First-principles data

BaMg₂RhGa (space group P4/mmm)
functional: DFT (r2SCAN)
perceptual lightness L*: 71
CIELAB a*: 0.00
CIELAB b*: -6
CIE 1976 a,b chroma: 6

MgMoNi6 (space group P4/mmm)
functional: DFT (r2SCAN)
perceptual lightness L*: 86
CIELAB a*: 0.00
CIELAB b*: 0.00
CIE 1976 a,b chroma: 0.00

Gd₂Ni₂Cu (space group Immm)
functional: DFT (r2SCAN)
perceptual lightness L*: 79
CIELAB a*: 1
CIELAB b*: -1
CIE 1976 a,b chroma: 1

La2RuPdN (space group P4/mmm)
functional: DFT (r2SCAN)
perceptual lightness L*: 78
CIELAB a*: 0.00
CIELAB b*: 11
CIE 1976 a,b chroma: 11